crystal	symmetry	system	functional	remark	result
monoclinic Al5 In1 N6	Cm, #8	-1.2% biaxial strain in the (100) plane	DFT (PBEsol)	-	volume 11 Å³ per atom
Ta3NbC4	P-1	C2/m order with 42% unlike pairs	DFT (PBE)	-	density of states within about 0.4 eV of the Fermi level 0.334 states/eV per atom
Sn3N4	I-43d	-	DFT (PBE)	doubtful: it includes the strain energy of another functional's geometry	formation energy 0.3 eV per atom
orthorhombic Hg3 Mg2 Se5	Imm2, #44	-	SevenNet-l3i5 (machine-learned potential)	-	lowest optical phonon at the zone centre (negative if imaginary) 24.03 cm⁻¹
trigonal S1 Se1 Te2 W2	P3m1, #156	-	rev-vdW-DF2	-	volume 22 Å³ per atom
hexagonal N2 Nb1 Ta1	P-6m2, #187	-	DFT (PBE)	-	lattice constant a 2.972 Å; lattice constant c 11.39 Å; density 11.51 g/cm³; mean distance to the nearest neighbour 2.217 Å
Hf2ZrNbO8	Amm2	+0.75% uniaxial strain along [100]	DFT (PBEsol)	-	lattice constant a 3.587 Å; lattice constant b 7.093 Å; lattice constant c 10.20 Å; density 8.565 g/cm³; mean distance to the nearest neighbour 2.059 Å; shortest distance from Zr to its first shell of neighbours 2.078 Å
Pb3HfNb2O9	Cmmm	+2% biaxial strain in the (100) plane	LDA (VWN)	-	density of states within about 0.4 eV of the Fermi level 0.310 states/eV per atom